compound	space group	experiment	theory	G [GPa]	Young modulus [GPa]
Mn3GeC	No. 221	-	r²SCAN	62	154
NiTh2P2	No. 194	-	r²SCAN	70	178
Co9Cu3O16	No. 21	-	r²SCAN	65	178
Ca2Se3O8	No. 2	-	r2SCAN+rVV10	25	63
NaCsSe	No. 129	-	r2SCAN+rVV10	10	26
TaNi6Ga	P4/mmm	-	PBEsol	109	282
MoTe6O6F30	P-1	-	r2SCAN+D4	10	24
Cu2GeTeS2	No. 44	-	r²SCAN	33	86
InDy2Ge2	No. 127	-	r²SCAN	36	94
ReInSrO6	No. 163	-	r²SCAN	37	97
Sr23GeNb4O32	No. 8	-	r²SCAN	49	125
NiAg7Sb8S8	No. 1	-	r2SCAN+rVV10	10	27
AuNa3O	No. 221	-	r²SCAN	23	58
Tl2WO4 (thallous tungstate)	No. 5	-	r²SCAN	10	27
Al2MnGe	No. 63	-	r²SCAN	73	177
Hf16PdBa15O48	No. 44	-	PBEsol	96	242
Al2GeTe	No. 26	-	r2SCAN+rVV10	32	80
Zr3GeTe3	No. 214	-	r2SCAN+rVV10	46	114
TlZr3C	No. 63	-	r²SCAN	80	200
MnRh2O4	Fd-3m	-	r2SCAN+U+rVV10	48	134
Sr10Bi4O3	I4/mmm	-	r2SCAN+rVV10	22	55
PtMo	No. 51	-	r²SCAN	150	385
W5Si3	I4/mcm	-	LDA	134	350
Fe4Zr4Si7	No. 139	-	r²SCAN	116	281
NiZrGe	No. 62	-	r²SCAN	90	228
YF3 (yttrium(III) fluoride)	No. 165	-	r²SCAN	59	154
Er2FeOs3	P63/mmc	-	r²SCAN	51	142
Rh2Y5Te2	No. 64	-	r²SCAN	26	69
Ba (elemental barium)	No. 225	Ba (bcc, Im-3m): shear modulus = 4.9 GPa, Young's modulus = 13 GPa	rev-vdW-DF2	4.1	10.7
Sn2Bi2Te5	No. 164	-	r2SCAN+rVV10	18	45
Sn8Be7MnSb16	No. 82	-	r²SCAN	31	78
CdBaSbF	No. 129	-	r2SCAN+rVV10	24	60